WC run on NiCu2Al2 (space group Cm, monoclinic), (010) facet, 7.1 Å thin film (remark: doubtful: it includes the strain energy of another functional's geometry) finished: specific surface energy = 2.10 J/m2
HSE06 run on Bi2Pt2O7 (space group Fd-3m, cubic), Ga atom occupying a Pt lattice site, substitution level 1/8 finished: calculated maximum bandgap in the neighbourhood of the Fermi energy = 2.034 eV, calculated electronic gap between occupied and empty levels = 0.000 eV
rMS-RPBEl run on YScSb2, thin film exposing the (001) face, thickness ≈ 8 Å, indexed as {110} in the underlying cubic cell, P substituted for the outermost Sb finished: calculated minimum direct band gap = 0.648 eV
PBEsol run on Y3PS2 (space group P-3m1, trigonal) finished: volume per atom = 20.9 Å^3/atom
r²SCAN run on Hf4ZrRh (space group P4/mmm, tetragonal), Y atom occupying a Hf lattice site (12-fold site), 12.5% Y substitution finished: unit-cell parameter a = 3.251 Å, length of lattice vector c = 12.04 Å, ⟨d⟩ from the doped site to its 12 NNs = 3.245 Å, relative change in volume per atom = 2.928 %
HSE06 run on Cd3Zn2S3Se2 (space group Imm2, orthorhombic), (100) facet, 6.0 Å thin film finished: specific surface energy = 0.40 J/m2
LDA run on AgIn5 (space group P4/mmm), (110) surface, 6.9 Å film finished: work function = 4.28 eV
r²SCAN+D4 run on Ag4Al (space group I4/m, tetragonal), (110) facet, 9.0 Å thin film (remark: doubtful) finished: near-Fermi-level density of states (DOS, window half-width ≈ 0.2 eV) = 0.298 states/eV per atom
rVV10 run on TiCr2S6 (space group C2/m, monoclinic) finished: volume per atom = 18.2 Å^3/atom
HSE06 run on HfSnO4 (space group I-4m2, tetragonal), neutral vacancy on the Sn sublattice, periodic cell with 30 atoms (remark: doubtful) finished: calculated maximum bandgap in the neighbourhood of the Fermi energy = 2.423 eV
r²SCAN run on Y2BiTe (space group R-3m, rhombohedral), (11-20) facet, 8.7 Å thin film finished: specific surface energy = 0.88 J/m2
HSEsol run on ScOBr (space group Pmmn, orthorhombic), 2D sheet, 2L finished: calculated band gap = 4.74 eV
r²SCAN+SOC run on Au7In6Sb2 (space group P-3m1, trigonal), (0001) facet, 18.7 Å thin film (remark: doubtful: it includes the strain energy of another functional's geometry) finished: specific surface energy = 0.39 J/m2
HISS run on MgPb2S3 (space group P-3m1, trigonal), (10-10) facet, 13.8 Å thin film finished: IP = 5.29 eV
optB88-vdW run on Ba2Pd3AgSb4 (space group P-4m2, tetragonal), neutral vacancy on the Sb sublattice (site 1 of 3), 30-atom supercell, elemental reference states (remark: doubtful: it includes the strain energy of another functional's geometry) finished: formation energy E_f = 1.29 eV
r²SCAN run on Ba4Bi7Sb (space group P2/m, monoclinic) finished: near-Fermi-level density of states (DOS, window half-width ≈ 0.4 eV) = 0.437 states/eV per atom, maximum zone-centre vibrational frequency of the computational cell = 116.7 cm-1, νH = 0.406, aggregate compressional wave velocity VP = 2.451 km s⁻¹, transverse elastic wave velocity in the polycrystal = 0.977 km s⁻¹, Debye temperature (elastic) = 99.53 K